First-principles data

Within r²SCAN, Cd2 F1 N1 [P-3m1] (same cell size and shape as Ca2NF) is found to have a mean nearest-neighbour distance of 2.434 Å and a ⟨d_NN⟩ (Cd site, 6-fold coordination) of 2.516 Å. Within GGA-PBEsol, Mo1 N2 V1 [P4/mmm] (same cell size and shape as TiMoN2) is found to have a mean nearest-neighbour distance of 2.122 Å and a ⟨d_NN⟩ (V site, 6-fold coordination) of 2.125 Å. Within GGA-PBEsol, an isolated sheet of Ga1 S1 Se1 Tl1 is found to have a mean nearest-neighbour distance of 2.519 Å, a thickness d from the bottommost to the topmost atom of 5.073 Å, an a-axis lattice constant of 3.809 Å and a ⟨d_NN⟩ (Tl site, 4-fold coordination) of 2.638 Å. Within GGA-PBEsol, a sheet of IrRuCl6 (+2% uniaxial strain along a shortest lattice vector, other dimensions held) is found to have a mean nearest-neighbour distance of 2.337 Å, a thickness d from the bottommost to the topmost atom of 2.592 Å, a smallest first-neighbour distance of iridium of 2.336 Å and a maximum distance from Ir to its first-shell neighbors of 2.338 Å. ordered Ga0.5Al0.5As0.5Sb0.5 [Pmm2] (+2% [100] uniaxial strain, lateral dimensions fixed) was studied in GGA-PBE, where its mean nearest-neighbour distance equals 2.579 Å, its smallest first-neighbour distance of aluminum equals 2.549 Å and its maximum distance from Al to its first-shell neighbors equals 2.664 Å. vanadium monotelluride (VTe) [Cmcm] (same cell size and shape as VSe) was studied in GGA-PBEsol, where its mean nearest-neighbour distance equals 2.562 Å and its ⟨d_NN⟩ (Te site, 6-fold coordination) equals 2.565 Å. Within GGA-PBE, ordered In0.5Sc0.25Al0.25N [Cm] (same cell size and shape as In2GaAlN4) is found to have a mean nearest-neighbour distance of 1.992 Å and a ⟨d_NN⟩ (Sc site, 4-fold coordination) of 2.065 Å. O6 Si2 Ti1 [C2] (same cell size and shape as SnSi2O6) was studied in GGA-PBEsol, where its mean nearest-neighbour distance equals 1.642 Å and its ⟨d_NN⟩ (Ti site, 4-fold coordination) equals 1.802 Å.